crystal	symmetry	functional	mean separation ⟨d⟩ between aluminum and its 10 closest neighbors [Å]
AgCuAlIn3	I212121	r²SCAN	2.974